Calculated properties

r2SCAN molecular dynamics run on fluorinated α-Al2O3(0001), with 15.3 bridging F per nm², then modified (O replaced by 2 F: 0.7 per nm²), recoil ejection of F from the surface, single recoil event of 8.38 eV, outermost F knocked outward at 0° to the surface normal, 1 F-Al bond to the substrate, 1.37 nm² supercell at 0 K finished: perpendicular kinetic energy E_⊥ of F at 6.11 fs = 6.39 eV, perpendicular kinetic energy E_⊥ of F at 13.46 fs = 4.06 eV, perpendicular kinetic energy E_⊥ of F at 21.12 fs = 2.61 eV, perpendicular kinetic energy E_⊥ of F at 32.84 fs = 1.57 eV, perpendicular kinetic energy E_⊥ of F at 47.78 fs = 0.99 eV, perpendicular kinetic energy E_⊥ of F at 65.56 fs = 0.69 eV
r2SCAN molecular dynamics run on F/Ge(100) at a coverage of 7.8 nm⁻² (substrate initially bare with p(2×2) buckled dimers), recoil ejection of F from the surface, single recoil event of 5.425 eV, outermost F knocked outward at 0° to the surface normal, 1 F-Ge bond to the substrate, 1.28 nm² supercell at 0 K finished: perpendicular kinetic energy E_⊥ of F at 7.7 fs = 3.78 eV, perpendicular kinetic energy E_⊥ of F at 17.56 fs = 2.06 eV, perpendicular kinetic energy E_⊥ of F at 31.03 fs = 1.14 eV, perpendicular kinetic energy E_⊥ of F at 45.42 fs = 0.76 eV, perpendicular kinetic energy E_⊥ of F at 64.99 fs = 0.56 eV
r2SCAN molecular dynamics run on fluorinated m-ZrO2(-111) slab with F coverage of 18.0 nm⁻², recoil ejection of F from the surface, single recoil event of 7.175 eV, outermost F knocked outward at 0° to the surface normal, 1 F-Zr bond to the substrate, 1.33 nm² supercell at 0 K finished: perpendicular kinetic energy E_⊥ of F at 6.56 fs = 5.63 eV, perpendicular kinetic energy E_⊥ of F at 14.32 fs = 3.74 eV, perpendicular kinetic energy E_⊥ of F at 22.14 fs = 2.59 eV, perpendicular kinetic energy E_⊥ of F at 33.57 fs = 1.67 eV, perpendicular kinetic energy E_⊥ of F at 47.31 fs = 1.23 eV, perpendicular kinetic energy E_⊥ of F at 62.81 fs = 1.02 eV
r2SCAN molecular dynamics run on H-passivated Si(110) (one H per top-layer Si) after substitution of F for H at 4.8 nm⁻², recoil ejection of F from the surface, 1.25 nm² slab at 0 K, F launched at 7.096 eV along the outward normal from 0.01 Å below the top atom, 1 bond to substrate Si, single run finished: perpendicular kinetic energy E_⊥ of F at 6.57 fs = 5.73 eV, perpendicular kinetic energy E_⊥ of F at 14.18 fs = 3.90 eV, perpendicular kinetic energy E_⊥ of F at 23.05 fs = 2.52 eV, perpendicular kinetic energy E_⊥ of F at 33.55 fs = 1.62 eV, perpendicular kinetic energy E_⊥ of F at 47.05 fs = 1.08 eV, perpendicular kinetic energy E_⊥ of F at 63.55 fs = 0.79 eV
r2SCAN molecular dynamics run on fluorinated rutile GeO2(110), with 5.6 terminal F and 5.6 bridging F per nm², recoil ejection of F from the surface, single recoil event of 5.418 eV, outermost F knocked outward at 0° to the surface normal, 1 F-Ge bond to the substrate, 1.07 nm² supercell at 0 K finished: perpendicular kinetic energy E_⊥ of F at 7.73 fs = 3.67 eV, perpendicular kinetic energy E_⊥ of F at 17.91 fs = 1.83 eV, perpendicular kinetic energy E_⊥ of F at 32.6 fs = 0.89 eV, perpendicular kinetic energy E_⊥ of F at 50.59 fs = 0.54 eV, perpendicular kinetic energy E_⊥ of F at 74.58 fs = 0.37 eV